DFT results

tetragonal LaY(AsO<sub>4</sub>)<sub>2</sub> (I-4) | DFT-r2SCAN | main component V<sub>zz</sub> of the EFG tensor at La: -4.90 ×10²¹ V/m² | EFG asymmetry parameter η at the La site: 0.00 | La quadrupolar coupling constant C<sub>Q</sub> (absolute value): 24.4 MHz | position of the highest-frequency peak in the lanthanum NQR spectrum: 5.23 MHz | main component V<sub>zz</sub> of the EFG tensor at Y: -0.38 ×10²¹ V/m² | EFG asymmetry parameter η at the Y site: 0.00
rhombohedral Ti<sub>2</sub>RhC (R-3m) | DFT-r2SCAN | main component V<sub>zz</sub> of the EFG tensor at Ti: -0.01 ×10²¹ V/m² | main component V<sub>zz</sub> of the EFG tensor at Rh: 7.85 ×10²¹ V/m² | EFG asymmetry parameter η at the Rh site: 0.00 | main component V<sub>zz</sub> of the EFG tensor at C: 0.17 ×10²¹ V/m² | EFG asymmetry parameter η at the C site: 0.00
orthorhombic LaCuAsP (Imm2) | DFT-r2SCAN | main component V<sub>zz</sub> of the EFG tensor at P: 10.1 ×10²¹ V/m² | EFG asymmetry parameter η at the P site: 0.59
monoclinic Ca<sub>3</sub>Cu<sub>2</sub>Ga<sub>4</sub> (C2/m) | DFT-r2SCAN | main component V<sub>zz</sub> of the EFG tensor at Cu: 2.77 ×10²¹ V/m² | EFG asymmetry parameter η at the Cu site: 0.57 | Cu quadrupolar coupling constant C<sub>Q</sub> (absolute value): 14.7 MHz | position of the highest-frequency peak in the copper NQR spectrum: 7.77 MHz
monoclinic Y<sub>6</sub>RuSe<sub>5</sub> (C2/m) | DFT-r2SCAN | main component V<sub>zz</sub> of the EFG tensor at Ru: -6.41 ×10²¹ V/m² | EFG asymmetry parameter η at the Ru site: 0.28 | Ru quadrupolar coupling constant C<sub>Q</sub> (absolute value): 71.3 MHz | position of the highest-frequency peak in the ruthenium NQR spectrum: 21.1 MHz
monoclinic Hf<sub>4</sub>GeSe<sub>5</sub> (C2/m) | DFT-r2SCAN | main component V<sub>zz</sub> of the EFG tensor at Ge: -0.93 ×10²¹ V/m² | EFG asymmetry parameter η at the Ge site: 0.69 | Ge quadrupolar coupling constant C<sub>Q</sub> (absolute value): 4.40 MHz | position of the highest-frequency peak in the germanium NQR spectrum: 0.705 MHz
trigonal BaMg<sub>2</sub>Sb<sub>2</sub> (P-3m1) | r2SCAN+rVV10 | main component V<sub>zz</sub> of the EFG tensor at Ba: -2.01 ×10²¹ V/m² | EFG asymmetry parameter η at the Ba site: 0.00 | Ba quadrupolar coupling constant C<sub>Q</sub> (absolute value): 11.5 MHz | position of the highest-frequency peak in the barium NQR spectrum: 5.73 MHz | main component V<sub>zz</sub> of the EFG tensor at Mg: -0.011 ×10²¹ V/m² | EFG asymmetry parameter η at the Mg site: 0.00
orthorhombic KTlSe<sub>3</sub> (Cmc2<sub>1</sub>) | r2SCAN+rVV10 | main component V<sub>zz</sub> of the EFG tensor at K: -0.77 ×10²¹ V/m² | EFG asymmetry parameter η at the K site: 0.02 | K quadrupolar coupling constant C<sub>Q</sub> (absolute value): 1.13 MHz | position of the highest-frequency peak in the potassium NQR spectrum: 0.564 MHz | main component V<sub>zz</sub> of the EFG tensor at Tl: 13.1 ×10²¹ V/m² | EFG asymmetry parameter η at the Tl site: 0.65
ZrOF2 (Pca21) | r2SCAN+rVV10 | main component V<sub>zz</sub> of the EFG tensor at Zr: -3.68 ×10²¹ V/m² | EFG asymmetry parameter η at the Zr site: 0.04 | Zr quadrupolar coupling constant C<sub>Q</sub> (absolute value): 15.7 MHz | position of the highest-frequency peak in the zirconium NQR spectrum: 4.70 MHz | main component V<sub>zz</sub> of the EFG tensor at O: -3.44 ×10²¹ V/m² | EFG asymmetry parameter η at the O site: 0.25
monoclinic La<sub>2</sub>Ni<sub>2</sub>Cu<sub>3</sub> (C2/m) | DFT-r2SCAN | main component V<sub>zz</sub> of the EFG tensor at La: -6.19 ×10²¹ V/m² | EFG asymmetry parameter η at the La site: 0.34 | La quadrupolar coupling constant C<sub>Q</sub> (absolute value): 30.8 MHz | position of the highest-frequency peak in the lanthanum NQR spectrum: 6.53 MHz | main component V<sub>zz</sub> of the EFG tensor at Ni: 4.92 ×10²¹ V/m² | EFG asymmetry parameter η at the Ni site: 0.29
tetragonal Sc<sub>3</sub>Ni<sub>4</sub>B<sub>4</sub>C<sub>3</sub> (I4/mmm) | DFT-r2SCAN | main component V<sub>zz</sub> of the EFG tensor at Ni: 3.86 ×10²¹ V/m² | EFG asymmetry parameter η at the Ni site: 0.04 | Ni quadrupolar coupling constant C<sub>Q</sub> (absolute value): 15.1 MHz | position of the highest-frequency peak in the nickel NQR spectrum: 7.55 MHz
orthorhombic Ca<sub>4</sub>PdAl<sub>3</sub> (Pmm2) | DFT-r2SCAN | main component V<sub>zz</sub> of the EFG tensor at Pd: -6.82 ×10²¹ V/m² | EFG asymmetry parameter η at the Pd site: 0.70 | Pd quadrupolar coupling constant C<sub>Q</sub> (absolute value): 109 MHz | position of the highest-frequency peak in the palladium NQR spectrum: 30.3 MHz
tetragonal Ba<sub>2</sub>Sb<sub>4</sub>SiS<sub>10</sub> (P4<sub>2</sub>/mbc) | r2SCAN+rVV10 | main component V<sub>zz</sub> of the EFG tensor at Ba: -3.10 ×10²¹ V/m² | EFG asymmetry parameter η at the Ba site: 0.52 | Ba quadrupolar coupling constant C<sub>Q</sub> (absolute value): 17.7 MHz | position of the highest-frequency peak in the barium NQR spectrum: 9.23 MHz | main component V<sub>zz</sub> of the EFG tensor at Si: -0.74 ×10²¹ V/m² | EFG asymmetry parameter η at the Si site: 0.00
hexagonal CaLa<sub>4</sub>Si<sub>3</sub>O<sub>13</sub> (P6<sub>3</sub>) | DFT-r2SCAN | main component V<sub>zz</sub> of the EFG tensor at Ca: -3.59 ×10²¹ V/m² | EFG asymmetry parameter η at the Ca site: 0.00 | Ca quadrupolar coupling constant C<sub>Q</sub> (absolute value): 3.54 MHz | position of the highest-frequency peak in the calcium NQR spectrum: 0.759 MHz | main component V<sub>zz</sub> of the EFG tensor at Si: 1.20 ×10²¹ V/m² | EFG asymmetry parameter η at the Si site: 0.96
tetragonal ScMg<sub>2</sub>Rh (I4/mmm) | DFT-r2SCAN | main component V<sub>zz</sub> of the EFG tensor at Sc: 0.90 ×10²¹ V/m² | EFG asymmetry parameter η at the Sc site: 0.00 | Sc quadrupolar coupling constant C<sub>Q</sub> (absolute value): 4.81 MHz | position of the highest-frequency peak in the scandium NQR spectrum: 1.03 MHz | main component V<sub>zz</sub> of the EFG tensor at Rh: 0.97 ×10²¹ V/m² | EFG asymmetry parameter η at the Rh site: 0.00
orthorhombic La<sub>3</sub>Ni<sub>2</sub>Rh<sub>2</sub>Ge<sub>4</sub> (Immm) | DFT-r2SCAN | main component V<sub>zz</sub> of the EFG tensor at Ni: 0.88 ×10²¹ V/m² | EFG asymmetry parameter η at the Ni site: 0.22 | Ni quadrupolar coupling constant C<sub>Q</sub> (absolute value): 3.45 MHz | position of the highest-frequency peak in the nickel NQR spectrum: 1.74 MHz | main component V<sub>zz</sub> of the EFG tensor at Rh: 12.6 ×10²¹ V/m² | EFG asymmetry parameter η at the Rh site: 0.03
tetragonal MnRh<sub>6</sub>Ga (P4/mmm) | DFT-r2SCAN | main component V<sub>zz</sub> of the EFG tensor at Mn: 0.12 ×10²¹ V/m² | EFG asymmetry parameter η at the Mn site: 0.00 | Mn quadrupolar coupling constant C<sub>Q</sub> (absolute value): 0.972 MHz | position of the highest-frequency peak in the manganese NQR spectrum: 0.292 MHz | main component V<sub>zz</sub> of the EFG tensor at Ga: 0.33 ×10²¹ V/m² | EFG asymmetry parameter η at the Ga site: 0.00
cubic Rb<sub>6</sub>RaI<sub>8</sub> (Fm-3m) | r2SCAN+rVV10 | main component V<sub>zz</sub> of the EFG tensor at Rb: 0.28 ×10²¹ V/m² | EFG asymmetry parameter η at the Rb site: 0.61 | Rb quadrupolar coupling constant C<sub>Q</sub> (absolute value): 0.888 MHz | position of the highest-frequency peak in the rubidium NQR spectrum: 0.470 MHz | main component V<sub>zz</sub> of the EFG tensor at Ra: 0.00 ×10²¹ V/m²
cubic Fr<sub>2</sub>RbPbF<sub>6</sub> (Fm-3m) | DFT-r2SCAN | main component V<sub>zz</sub> of the EFG tensor at Pb: 0.00 ×10²¹ V/m² | main component V<sub>zz</sub> of the EFG tensor at F: 6.97 ×10²¹ V/m² | EFG asymmetry parameter η at the F site: 0.00
Cs2Cu2AuI6 (C2/m) | r2SCAN+rVV10 | main component V<sub>zz</sub> of the EFG tensor at Cs: 3.89 ×10²¹ V/m² | EFG asymmetry parameter η at the Cs site: 0.14 | Cs quadrupolar coupling constant C<sub>Q</sub> (absolute value): 0.323 MHz | position of the highest-frequency peak in the cesium NQR spectrum: 0.069 MHz | main component V<sub>zz</sub> of the EFG tensor at Cu: 7.05 ×10²¹ V/m² | EFG asymmetry parameter η at the Cu site: 0.29
rhombohedral Sc<sub>4</sub>IrCu<sub>2</sub>Al (R-3m) | DFT-r2SCAN | main component V<sub>zz</sub> of the EFG tensor at Cu: 0.08 ×10²¹ V/m² | EFG asymmetry parameter η at the Cu site: 0.00 | Cu quadrupolar coupling constant C<sub>Q</sub> (absolute value): 0.442 MHz | position of the highest-frequency peak in the copper NQR spectrum: 0.221 MHz | main component V<sub>zz</sub> of the EFG tensor at Al: -0.84 ×10²¹ V/m² | EFG asymmetry parameter η at the Al site: 0.00
tetragonal Y<sub>2</sub>MgSnC (P4/mmm) | DFT-r2SCAN | main component V<sub>zz</sub> of the EFG tensor at Sn: -4.04 ×10²¹ V/m² | EFG asymmetry parameter η at the Sn site: 0.00 | main component V<sub>zz</sub> of the EFG tensor at C: 1.67 ×10²¹ V/m² | EFG asymmetry parameter η at the C site: 0.00
TlPO4 (Cmcm) | DFT-r2SCAN | main component V<sub>zz</sub> of the EFG tensor at Tl: -23.4 ×10²¹ V/m² | EFG asymmetry parameter η at the Tl site: 0.54 | main component V<sub>zz</sub> of the EFG tensor at P: -1.18 ×10²¹ V/m² | EFG asymmetry parameter η at the P site: 0.28
rhombohedral ScAl<sub>3</sub>Ge<sub>3</sub> (R-3) | DFT-r2SCAN | main component V<sub>zz</sub> of the EFG tensor at Sc: 0.51 ×10²¹ V/m² | EFG asymmetry parameter η at the Sc site: 0.00 | Sc quadrupolar coupling constant C<sub>Q</sub> (absolute value): 2.69 MHz | position of the highest-frequency peak in the scandium NQR spectrum: 0.576 MHz | main component V<sub>zz</sub> of the EFG tensor at Al: -0.52 ×10²¹ V/m² | EFG asymmetry parameter η at the Al site: 0.76